- AuCu₅ (space group #189): DFT (r2SCAN) lowest optical-branch frequency at the BZ center (negative for an imaginary mode) 92.45 cm-1
- Ba₃Sb₂ (tribarium diantimonide) (space group #164): DFT (r2SCAN) lowest optical-branch frequency at the BZ center (negative for an imaginary mode) 59.90 cm-1, mean phonon thermal conductivity κph at a temperature of 300 K 1.033 W m⁻¹ K⁻¹, in-plane (⊥ c) lattice thermal conductivity at room temperature 1.053 W m⁻¹ K⁻¹, lattice thermal conductivity parallel to c (300 K) 0.993 W m⁻¹ K⁻¹, average κL at room temperature (isotopically pure) 1.035 W m⁻¹ K⁻¹
- As₄GaIn₃ (space group #115), keeping the In₃GaSb₄ lattice: DFT (LDA) lowest optical-branch frequency at the BZ center (negative for an imaginary mode) 45.88 cm-1
- GeSiTa₂Zr₂ (space group #74), +2% equibiaxial strain in (001), other strain components zero: DFT (r2SCAN) lowest optical-branch frequency at the BZ center (negative for an imaginary mode) 61.77 cm-1
- Li₂SiTe₄Zn (space group #121): DFT (PBEsol) lowest optical-branch frequency at the BZ center (negative for an imaginary mode) 47.20 cm-1
- MoN₃Y (space group #26): DFT (PBEsol) lowest optical-branch frequency at the BZ center (negative for an imaginary mode) 99.13 cm-1, direction-averaged optical dielectric constant 10.37, static refractive index n(0) averaged over directions 3.220
- AgPd₂W (space group #123), ε_biax = +0.75% in the (001) plane: DFT (r2SCAN) lowest optical-branch frequency at the BZ center (negative for an imaginary mode) 89.12 cm-1
- BaCdGaPd (space group #160), [0001] axis strained uniaxially by -2%: PET-OMAD-S (machine-learned potential) lowest optical-branch frequency at the BZ center (negative for an imaginary mode) 63.95 cm-1